r2SCAN+rVV10 gives the etch step Cl2(g) → Cl (on the site's neighbour Si) + Cl (on the site's own Si), with the surface's Si-Si parted (the first reaction of Cl2 near the Si-Si back bond of (*O)(*Si)(*SiCl)SiCl; O inserted in one of its back bonds) on chlorine-passivated Si(100)-2×1 surface with one chlorine atom on each dimer atom (1.18 nm² cell) (remark: this method missed its lab check on barriers; another bond may react more easily) an energy barrier from the adsorbed reactants to the transition state of 0.58 eV, a ΔETS vs. isolated reactants of 0.37 eV, a reverse barrier of 2.74 eV and an overall activation energy (maximum energy increase from any state to any subsequent state) of 0.58 eV.
RPBE//r2SCAN+rVV10 gives the reaction O-H* + Zr(NMe2)4 → O-Zr(NMe2)3* + HNMe2 (first ligand exchange) on chlorinated α-Al₂O₃(0001) with surface densities of 5.1 nm⁻² terminal Cl and 5.1 nm⁻² bridging OH (1.37 nm² cell) (remark: r2SCAN+rVV10 missed its lab check on barriers; a higher saddle may lie on the way; a lower path may exist) a reaction barrier starting from an intermediate, E_act of 5.02 eV, an energy of the transition state above the separated reactants of 3.72 eV and a reverse barrier relative to an intermediate state of 3.46 eV.
RPBE//r2SCAN+rVV10 gives the reaction N-Ti(C5H5)(NMe2)2* + NH3 → N-Ti(C5H5)(NH2)(NMe2)* + HNMe2 (co-reactant's ligand exchange; following N-H* + TiCp(NMe2)3 → N-Ti(C5H5)(NMe2)2* + HNMe2; the grafted Ti is bonded to one N of the surface) on TiN(111) where the next N layer is entirely NH (0.93 nm² cell) (remark: r2SCAN+rVV10 missed its lab check on barriers; a higher saddle may lie on the way) an activation barrier from the adsorbed state of 1.43 eV, an energy of the transition state above the separated reactants of 1.12 eV and a reverse barrier height with respect to the products in their adsorbed state of 1.50 eV.
HSE06-D3(BJ)//r2SCAN+rVV10 with a ωB97M-V cluster correction predicts that the reaction O-WF4(OH)* + H2O → O-WF3(OH)2* + HF (co-reactant's ligand exchange; following O-H* + WF6 → O-WF5* + HF and then O-WF5* + H2O → O-WF4(OH)* + HF; the grafted W is bonded to one O of the surface) on (101)-oriented alpha-cristobalite SiO₂ with a silanol number of 4.9 OH/nm2 (all single silanols) (1.63 nm² cell) (remark: r2SCAN+rVV10 missed its lab check on barriers) has an Ea (from the adsorbed state) of 1.38 eV, a ΔETS (vs. separated reactants) of 0.56 eV and a back-reaction barrier from the surface-bound products of 0.72 eV.
rev-vdW-DF2 on r2SCAN+rVV10 geometries gives the reaction Si-H + CH3OH → Si-OCH3 + H2 of one molecule with one Si-H bond in hydrogenated amorphous silicon carbide (SiC:H) with 42% H (modelled as Si40C44H60) (at the bond with the lowest transition state found) (remark: barely checked against measurements; the glass is a bond-switching model; probably about 0.2 eV too low, to judge by coupled cluster on molecules) an activation energy relative to the molecule's lowest-energy state next to the bond of 1.47 eV.
rev-vdW-DF2//r2SCAN+rVV10 predicts that the reaction O-H* + Ti(OiPr)4 → O-Ti(OiPr)3* + iPrOH (first ligand exchange) on hydroxylated wurtzite ZnO(10-10), with 3.0 terminal OH, 3.0 bridging OH and 3.0 H2O per nm² (1.34 nm² cell) (remark: r2SCAN+rVV10 missed its lab check on barriers; crowded by its periodic images) has an activation barrier from the adsorbed state of 0.22 eV and an energy of the transition state above the separated reactants of -0.96 eV.
rev-vdW-DF2//r2SCAN+rVV10 predicts that the etch step *HfF2 + HF(g) → *HfF2-F + H (on 1 O), where F is shared with Hf (HF splitting its H-F bond; once the site has reacted with 2 HF) on unmodified (001) face of monoclinic-phase HfO₂ (1.06 nm² cell) (remark: not checked against measurements; a barrierless path may exist; a higher saddle may lie on the way; a lower path may exist; the saddle covers only a later part of the step; the saddle may be that of another motion; the surface is metastable, as it has a lower form) has an intrinsic activation energy (relative to the adsorbed reactant) of 0.28 eV and a ΔETS (relative to the separated reactants) of -0.19 eV.
r2SCAN+rVV10 predicts that the reaction Si-O + HBr → Si-Br + H-O of one molecule with one Si-O bond in Si₃₀C₁₀O₅₅H₃₀ model of organosilicate glass (SiCOH) with a methyl-to-silicon ratio of 1:3 (at the bond with the lowest transition state found) (remark: barely checked against measurements; the glass is a bond-switching model; probably about 0.2 eV too low, to judge by coupled cluster on molecules; the attacked bond doesn't fully break) has an activation energy relative to the molecule's lowest-energy state next to the bond of 1.10 eV.
RPBE//r2SCAN+rVV10 predicts that the reaction In(CH3)2* → InCH3* + CH3* (decomposition of an adsorbed fragment; the group's CH3 moves to a surface Ga atom that is three or more bonds from its site, and its In atom bonds to a surface As atom that is two bonds from its site) at two bonded surface atoms (Ga-CH3 and As-In(CH3)2) on otherwise adsorbate-free GaAs(110) surface (1.35 nm² cell) (remark: r2SCAN+rVV10 missed its lab check on barriers; the saddle covers only part of the step; the surface rearranged as it relaxed) has an Ea from the start of the path of 0.36 eV.
rev-vdW-DF2//r2SCAN+rVV10 predicts that the etch step *Ni + *Cl → NiCl(g) (the Ni is an adatom, and takes Cl from the terrace) on Ni(111) with 1.2×10¹⁴ Cl/cm² on its terrace (0.83 nm² cell) (remark: not checked against measurements; a higher saddle may lie on the way) has an Ea of 0.20 eV and an energy barrier of the back reaction from the adsorbed products of 0.13 eV.
ωB97M-V//r2SCAN+rVV10 predicts that the reaction SH* → S* + H* (decomposition of an adsorbed fragment; the group's H moves to a surface As atom that is three or more bonds from its site, and its S atom bonds to a surface In atom that is two bonds from its site) at two bonded surface atoms (In-SH and As-H) on otherwise adsorbate-free InAs(110) surface (1.57 nm² cell) (remark: r2SCAN+rVV10 missed its lab check on barriers) has an Ea of 1.22 eV and a back-reaction barrier (largest minimum-to-saddle climb) of 0.08 eV.
rev-vdW-DF2//r2SCAN+rVV10 gives the etch step *GeF2 + *O + HF(g) + H2O(g) → *GeF2-F + *O-H + H2O(g) (HF splitting its H-F bond over GeF2 and O, with H2O as the proton's relay) on rutile GeO₂(110) fluorinated to 5.6 terminal F and 5.6 bridging F per nm² (at a site with one Ge that starts bonded to O at 1.84, O at 1.84, O at 1.86, O at 1.86, F at 1.92 and F at 1.92 Å, 1.07 nm² cell) (remark: not checked against measurements; other bonds change too; sensitive to the slab's thickness; the products lie above the transition state; the saddle covers only part of the step) an energy barrier from the adsorbed reactants to the transition state of 0.49 eV, a ΔETS vs. isolated reactants of -0.32 eV and an overall Ea (max. rise from any state to a later one, incl. desorption) of 2.35 eV.
RPBE//r2SCAN+rVV10 predicts that the reaction F* + H* → HF(g) (recombinative desorption) at two top atoms that face each other across a trough (Ge-F and Sn-H) on otherwise H-covered Ge(110) (1.36 nm² cell) (remark: r2SCAN+rVV10 missed its lab check on barriers) has an Ea of 1.00 eV, a reverse barrier height with respect to the products in their adsorbed state of 0.07 eV and an effective energy barrier including the desorption step (largest climb from any state to any later state) of 1.10 eV.
rev-vdW-DF2//r2SCAN+rVV10 predicts that the etch step CH2F2(g) → CH2 (on 1 Si) + 2 F (each on 1 Si) (CH2F2 breaking its C-F bond) on uncovered 4H-SiC(112̄0) (1.07 nm² cell) (remark: not checked against measurements; a lower path may exist; a spin crossing wasn't calculated; its electronic state is in doubt) has an intrinsic activation energy (relative to the adsorbed reactant) of 0.38 eV, a ΔETS (relative to the separated reactants) of -0.11 eV, a reverse barrier of 2.83 eV and an overall energy barrier (largest energy rise from any state to any later state) of 0.38 eV.
r2SCAN+rVV10 gives the reaction O-H* + SnH4 → O-SnH3* + H2 (first ligand exchange) on hydroxylated rutile SnO2(110), with 4.7 terminal OH and 4.7 bridging OH per nm² (1.29 nm² cell) (remark: this method missed its lab check on barriers; sensitive to the slab's thickness) an activation barrier from the adsorbed state of 0.96 eV, an energy of the transition state above the separated reactants of 0.66 eV, a reverse barrier height with respect to the products in their adsorbed state of 0.93 eV and an effective energy barrier including the desorption step (largest climb from any state to any later state) of 0.96 eV.
HSE06-D3(BJ)//r2SCAN+rVV10 with a ωB97M-V cluster correction gives the etch step (*Ge)(*Si)(*SiH)GeH + HCl(g) → (*Ge)(*Si)GeHCl + *SiH2 (HCl breaking the Ge-Si dimer bond) on Si₀.₅Ge₀.₅(100)(2×1) with two H per dimer (one on each atom) (at the Ge that starts bonded to H at 1.54, Si at 2.40, Si at 2.46 and Ge at 2.44 Å, whose 2.46 Å bond breaks, 1.22 nm² cell) (remark: r2SCAN+rVV10 missed its lab check on barriers; a lower path may exist; one random arrangement of the alloy) an energy barrier from the adsorbed reactants to the transition state of 1.70 eV, a ΔETS vs. isolated reactants of 1.49 eV, a reverse barrier of 2.22 eV and an overall activation energy (maximum energy increase from any state to any subsequent state) of 1.70 eV.
HSE06-D3(BJ)//r2SCAN+rVV10 predicts that the reaction CH3(g) + H* → CH4(g) (abstraction by a radical) at a surface N adatom on H-covered InN(0001)-2×2 with N adatoms (1.30 nm² cell) (remark: r2SCAN+rVV10 missed its lab check on barriers; a higher saddle may lie on the way; an electron probably moves on adsorption; the barrier may be largely the molecule's release from another site; the surface has already gained unpaired spins) has an activation barrier from the adsorbed state of 1.30 eV.
ωB97M-V//r2SCAN+rVV10 predicts that the reaction H* + H* → H2(g) (recombinative desorption) at two bonded surface atoms (Al-H and As-H) on otherwise adsorbate-free GaAs(110) surface (1.35 nm² cell) (remark: r2SCAN+rVV10 missed its lab check on barriers; a higher saddle may lie on the way) has an Ea of 1.51 eV and a reverse barrier height with respect to the products in their adsorbed state of 1.29 eV.
ωB97M-V//r2SCAN+rVV10 with a CCSD(T) cluster correction gives the etch step (*Ge)3GeBr + H2O(g) → (*Ge)3Ge(OH) + HBr(g) (H2O replacing Br) on Ge(111), with one Br on each top Ge atom (1.25 nm² cell) (remark: r2SCAN+rVV10 missed its lab check on barriers) an intrinsic activation energy (relative to the adsorbed reactant) of 1.47 eV, a ΔETS (relative to the separated reactants) of 1.33 eV, an energy barrier of the back reaction from the adsorbed products of 0.90 eV and an overall activation barrier including product desorption (maximum energy increase from any state to a subsequent one) of 1.47 eV.
RPBE//r2SCAN+rVV10 predicts that the reaction Co(C5H5)(CO)* → Co(C5H5)* + CO* (further dissociation; following CoCp(CO)2 → Co(C5H5)(CO)* + CO*; the grafted Co is bonded to four Co of the surface) on uncovered Co(0001) surface (0.84 nm² cell) (remark: not checked against measurements) has an Ea of 0.21 eV and a reverse barrier relative to an intermediate state of 0.34 eV.
PBE0-D3(BJ) on r2SCAN+rVV10 geometries predicts that the reaction Al-N + H2S → Al-SH + H-N of one molecule with one Al-N bond in amorphous AlN (at the bond with the lowest transition state found) (remark: barely checked against measurements; a learned potential made the glass; probably about 0.2 eV too low, to judge by coupled cluster on molecules; the search is unsure in glasses with a metal; the molecule may have easier ways to react; the attacked bond doesn't fully break) has an activation energy relative to the molecule's lowest-energy state next to the bond of 0.61 eV.
r2SCAN+rVV10 gives the ligand transfer F* + Ga(CH3)3 → CH3* + GaF(CH3)2, which hands CH3 to a top Sc atom (originally bonded to 5 F) on ScF3(100) at its fivefold site (1.62 nm² cell) (remark: this method missed its lab check on barriers; a lower path may exist) an intrinsic activation energy (relative to the adsorbed reactant) of 1.15 eV, a ΔETS (relative to the separated reactants) of -0.29 eV, an energy barrier of the back reaction from the adsorbed products of 0.15 eV and an overall activation barrier including product desorption (maximum energy increase from any state to a subsequent one) of 2.85 eV.
r2SCAN+rVV10 predicts that the ligand transfer F* + Ga(NMe2)3 → NMe2* + GaF(NMe2)2, which hands NMe2 to a top Zr atom (originally bonded to 6 F) on (100) crystal plane of beta-phase ZrF₄, as a surface (1.54 nm² cell) (remark: this method missed its lab check on barriers; a lower path may exist) has an intrinsic activation energy (relative to the adsorbed reactant) of 0.64 eV, a ΔETS (relative to the separated reactants) of -1.33 eV and an energy barrier of the back reaction from the adsorbed products of 0.10 eV.
rev-vdW-DF2//r2SCAN+rVV10 gives the reaction Si-N-H* + WF6 → Si-N-WF5* + HF (next cycle's ligand exchange; following N-H* + SiCl4 → N-SiCl3* + HCl and then N-SiCl3* + NH3 → N-SiCl2(NH2)* + HCl and then N-SiCl2(NH2)* + NH3 → N-SiCl(NH2)2* + HCl and then N-SiCl(NH2)2* + NH3 → N-Si(NH2)3* + HCl; the grafted Si is bonded to one NH of the surface) on β-Si₃N₄(0001) with NH₂ at 6.0 × 10¹⁴ cm⁻² and NH at 6.0 × 10¹⁴ cm⁻² (1.50 nm² cell) (remark: r2SCAN+rVV10 missed its lab check on barriers) an Ea (from the adsorbed state) of 1.02 eV, a ΔETS (vs. separated reactants) of 0.13 eV, a back-reaction barrier from the surface-bound products of 0.51 eV and an overall Ea (max. rise from any state to a later state, incl. desorption) of 1.02 eV.
RPBE//r2SCAN+rVV10 predicts that the ligand transfer F* + Ga(CH3)3 → CH3* + GaF(CH3)2, which hands CH3 to a top Hf atom (originally bonded to 6 F) on HfF₄(100) slab (1.52 nm² cell) (remark: r2SCAN+rVV10 missed its lab check on barriers; a lower path may exist) has an intrinsic activation energy (relative to the adsorbed reactant) of 0.11 eV, a ΔETS (relative to the separated reactants) of 0.40 eV and an energy barrier of the back reaction from the adsorbed products of 0.10 eV.
RPBE//r2SCAN+rVV10 predicts that the ligand transfer F* + AlCl(CH3)2 → Cl* + AlF(CH3)2, which hands Cl to a top La atom (originally bonded to 9 F; already with 2 Cl in place of as many F) on LaF₃(0001) slab (1.33 nm² cell) (remark: r2SCAN+rVV10 missed its lab check on barriers; a higher saddle may lie on the way; a lower path may exist; the saddle may be that of another motion) has an intrinsic activation energy (relative to the adsorbed reactant) of 0.50 eV, a ΔETS (relative to the separated reactants) of -0.03 eV and an energy barrier of the back reaction from the adsorbed products of 0.73 eV.
r2SCAN+rVV10 predicts that the reaction H* + H* → H2(g) (recombinative desorption) at two top atoms that face each other across a trough (Ga-H and N-H) on otherwise adsorbate-free GaN(101̄0) surface (1.32 nm² cell) (remark: this method missed its lab check on barriers) has an Ea of 1.40 eV, a reverse barrier height with respect to the products in their adsorbed state of 0.12 eV and an effective energy barrier including the desorption step (largest climb from any state to any later state) of 1.44 eV.
RPBE//r2SCAN+rVV10 predicts that the reaction O-H* + Zr(MeCp)2Me(OMe) → O-Zr(MeCp)2(OMe)* + CH4 (first ligand exchange) on hydroxylated m-ZrO₂(1̄11) surface with 4.5 nm⁻² of bridging OH (1.33 nm² cell) (remark: r2SCAN+rVV10 missed its lab check on barriers) has an Ea (from the adsorbed state) of 0.66 eV, a ΔETS (vs. separated reactants) of 1.68 eV, a back-reaction barrier from the surface-bound products of 2.12 eV and an overall Ea (max. rise from any state to a later state, incl. desorption) of 1.68 eV.
ωB97M-V//r2SCAN+rVV10 predicts that the etch step SF4(g) → F (on 1 W) + SF3 (on 1 O) (SF4 breaking its S-F bond) on unmodified (001) face of monoclinic-phase WO₃ (1.08 nm² cell) (remark: not checked against measurements; a higher saddle may lie on the way) has an intrinsic activation energy (relative to the adsorbed reactant) of 1.56 eV, a ΔETS (relative to the separated reactants) of 0.62 eV, a reverse barrier of 0.82 eV and an overall energy barrier (largest energy rise from any state to any later state) of 1.56 eV.
PBE0-D3(BJ) on r2SCAN+rVV10 geometries gives the reaction Sn-O + NH3 → Sn-NH2 + H-O of one molecule with one Sn-O bond in a-ZnSnO₃ (at one 2.04 Å bond picked as typical, with the attacked Sn bonded to 6 O, and the leaving O to 2 Sn and 1 Zn at angles of 127° and 128° to the bond) (remark: barely checked against measurements; a learned potential made the glass; other bonds change too; probably about 0.2 eV too low, to judge by coupled cluster on molecules; the search is unsure in glasses with a metal; includes the molecule's move from another atom, where it may react more easily; a higher saddle may lie on the way) an activation energy relative to the molecule's lowest-energy state next to the bond of 1.19 eV.
RPBE//r2SCAN+rVV10 predicts that the reaction OH* + N2H4 → NHNH2* + H2O (surface group's replacement) on hydroxyl-covered (0001) face of hexagonal La₂O₃ with an areal density of 10.0 OH nm⁻² (1.20 nm² cell) (remark: not checked against measurements; the barrier may be largely the molecule's release from another site; the saddle may be that of another motion) has an activation barrier from the adsorbed state of 1.04 eV, an energy of the transition state above the separated reactants of 0.96 eV, a reverse barrier height with respect to the products in their adsorbed state of 0.04 eV and an effective energy barrier including the desorption step (largest climb from any state to any later state) of 1.12 eV.
RPBE//r2SCAN+rVV10 predicts that the ligand transfer F* + HI → I* + HF, which hands I to a top Al atom (originally bonded to 5 F) on α-AlF3(11-20) (1.39 nm² cell) (remark: r2SCAN+rVV10 missed its lab check on barriers) has an intrinsic activation energy (relative to the adsorbed reactant) of 0.45 eV, a ΔETS (relative to the separated reactants) of 0.41 eV and an energy barrier of the back reaction from the adsorbed products of 0.37 eV.